Task: estimate the r2SCAN with HSE06 band edges result for a Be dopant on an Al site (Be_Al) in InAl3As4 (P-43m, no. 215) (chemically ordered alloy, elemental reservoirs (Δμi = 0 for all species)) (remark: not checked against measurements).
Answer: defect formation energy at mid-gap 0.84 eV and thermodynamically stable charge state at EF = E_VBM + Eg/2 -1 e